Computed values

Calculations on the reaction O-H* + Hf(NMe2)4 → O-Hf(NMe2)3* + HNMe2 (Hf(NMe2)4 = tetrakis(dimethylamido)hafnium) at a full inhibitor layer of p-toluidine (bound by toluidine + OH* → C7H8N* + H2O; 4.2 per nm²), less one molecule per cell, on amorphous HfO2 with 6.7 OH per nm² (1.19 nm² cell) with optB88-vdW//r2SCAN+rVV10 (remark: not checked against measurements; from a constrained structure, not a true saddle; one patch of a glass that a learned potential made) yield an ETS − E(separated reactants) of 1.77 eV, a ΔE‡ (from the adsorbed state) of 2.94 eV and a ΔETS, inhibited minus uninhibited surface, each at its best site of 3.78 eV.